Calculated properties

According to HISS + one-dimensional multiphonon theory with HSE06 coupling, Rh on Zr's site in monoclinic ZrO2 [P21/c] (net spin 1 μB at charge -2 and 0 μB at charge -3) (remark: one charge is never the lowest (negative U); such values missed their lab check badly, and real capture can be far faster) has a direct multiphonon electron capture cross-section at 300 K, charge state -2 of 9.2e-21 cm².
At the RPBE ΔSCF on r2SCAN+rVV10 geometries level, a surface Co atom (bonded to 9 Co, and to O of the adsorbate; level with the adsorbate-free surface's top heavy atom; one of 2 alike) beside reacted MoOCl4 (split into Cl2MoO (on Co) and 2 × Cl (on Co)) on clean Co(0001) (adsorbate coverage of 1.19 per nm²) (remark: its lab check passed, but had no case like this; other products may be lower; about the mean of a spin-split line) shows a Co 2p3/2 binding energy shift relative to the substrate peak of -0.16 eV.
At the ωB97M-V//ωB97X-D3(BJ) level, gaseous ZnCl(hfac) (name: chloro(hexafluoroacetylacetonato)zinc) shows a C 2p character of the excess-electron orbital in the relaxed anion of 62 %, an O 2p character of the excess-electron orbital in the relaxed anion of 28 %, a F 2p character of the excess-electron orbital in the relaxed anion of 5 %, a fraction of the relaxed anion's excess-electron orbital outside the occupied free-atom shells of 4 % and an rms radius of the anion orbital holding the extra electron after geometry relaxation of 2.0 angstrom.
According to optB88-vdW//r2SCAN+rVV10, tricarbonyl(trimethylenemethane)ruthenium adsorbed on amorphous Si2N2O surface model with NH2, OH and NH groups at respective areal densities of 1.7, 3.4 and 3.4 nm⁻² (A = 1.18 nm² per cell) (remark: not checked against measurements; one patch of a glass that a learned potential made; the slab has a lower form) has an adsorption energy for molecular (undissociated) adsorption, negative if favorable of -0.86 eV.